r²SCAN run on orthorhombic Lu3NiC4 (Immm) finished: ΔHf = -0.39 eV/atom
G0W0 from r2SCAN run on cubic IrSi2 (Fm-3m) finished: G0W0 quasiparticle lifetime of electrons 2 eV above the Fermi level = 12.0 fs, hot-electron inelastic mean free path at 2 eV calculated with G0W0 = 9.1 nm, hot-electron inelastic mean free path at 5 eV calculated with G0W0 = 2.1 nm, G0W0 hole lifetime at 2 eV = 6.9 fs, G0W0 hole inelastic mean free path at 2 eV = 4.7 nm
r2SCAN+rVV10 run on cubic Sc3PS3 (Pm-3m) finished: magnetic moment = 0.00 μ_B/atom
HSE06 run on ScSbS3 (Pnma) finished: calculated band gap = 0.88 eV
r²SCAN run on monoclinic Si7N9 (P2_1/m) finished: K0 = 173 GPa
r²SCAN run on hexagonal V2MoC3 (P-6m2), (10-12) surface plane finished: surface energy σ = 2.46 J/m^2
r2SCAN+rVV10 run on orthorhombic CsAl(CN2)2 (Pnma) finished: ΔHf = -0.63 eV/atom
optB86b-vdW run on monoclinic Ti3Nb3W2O16 (C2) finished: magnetic moment = 0.00 μ_B/atom